Calculated properties

Y3Si5 on a Si(110) substrate, with interfacial Ca was studied in DFT-r2SCAN, where its interface energy equals 0.44 J/m². Within DFT-r2SCAN, Rh on BAs(001) is found to have an interface energy of -0.30 J/m². Zr5Si3 on a GaP(001) substrate was studied in DFT-r2SCAN, where its interface energy equals 0.12 J/m². Mo3Si on Si(110), with segregated As was studied in DFT-r2SCAN, where its interface energy equals 1.22 J/m². Within DFT-r2SCAN, Re on a CdZnTe2(001) substrate is found to have an interface energy of 1.73 J/m². Hf2Pd on an AlGaN2(10-10) substrate was studied in DFT-r2SCAN, where its interface energy equals -0.31 J/m². VPt on a ZnO(10-10) substrate was studied in DFT-r2SCAN, where its interface energy equals 1.19 J/m². TiB2 on a Ge(111) substrate was studied in DFT-r2SCAN, where its interface energy equals 1.82 J/m². Within DFT-r2SCAN, MoIr3 on a SiGe(001) substrate is found to have an interface energy of 0.27 J/m². Within DFT-r2SCAN, NbRh on β-Ga2O3(001) is found to have an interface energy of -0.40 J/m². Within DFT-r2SCAN, ScAg on an AlGaN2(0001) substrate is found to have an interface energy of -0.76 J/m². Zr2Si on a Si(001) substrate, with interfacial Hf was studied in DFT-r2SCAN, where its interface energy equals 0.42 J/m². LaSi2 on Ga2AsSb(001) was studied in DFT-r2SCAN, where its interface energy equals -0.28 J/m². ZrCr2 on a 6H-SiC(0001) substrate was studied in DFT-r2SCAN, where its interface energy equals 0.22 J/m². ScIr2 on a GaN(000-1) substrate was studied in DFT-r2SCAN, where its interface energy equals 0.35 J/m². Within DFT-r2SCAN, RhBi on diamond(110) is found to have an interface energy of 3.93 J/m². Within DFT-r2SCAN, ZrGe2 on a β-Ga2O3(-201) substrate is found to have an interface energy of -2.07 J/m². Within DFT-r2SCAN, RhPb2 on a 4H-SiC(000-1) substrate is found to have an interface energy of 1.08 J/m². Within DFT-r2SCAN, LaIr2 on a β-Ga2O3(100) substrate is found to have an interface energy of -1.41 J/m². Within DFT-r2SCAN, VGe2 on a c-BN(110) substrate is found to have an interface energy of 3.50 J/m². In on ZnO(0001) was studied in DFT-r2SCAN, where its interface energy equals 0.36 J/m². Within DFT-r2SCAN, LaRh2 on a c-BN(001) substrate is found to have an interface energy of 3.34 J/m². Within DFT-r2SCAN, Cu on an InGaP2(001) substrate is found to have an interface energy of 1.04 J/m². Within DFT-r2SCAN, α-FeSi2 on a Si(001) substrate, with interfacial Bi is found to have an interface energy of 1.27 J/m². C49-TiSi2 on a BAs(001) substrate was studied in DFT-r2SCAN, where its interface energy equals 0.59 J/m². Within DFT-r2SCAN, NbPtSi on a GaN(000-1) substrate is found to have an interface energy of 2.16 J/m². Ba on an AlGaN2(000-1) substrate was studied in DFT-r2SCAN, where its interface energy equals 0.56 J/m². Within DFT-r2SCAN, RhTe on β-Ga2O3(001) is found to have an interface energy of 1.65 J/m². Within DFT-r2SCAN, Mo2B on a 3C-SiC(001) substrate is found to have an interface energy of 2.54 J/m². SrSi on a Si(111) substrate, with interfacial P was studied in DFT-r2SCAN, where its interface energy equals 0.06 J/m². LaZn on a SiGe(110) substrate was studied in DFT-r2SCAN, where its interface energy equals -0.89 J/m². InBi on a GaN(10-10) substrate was studied in DFT-r2SCAN, where its interface energy equals 1.44 J/m².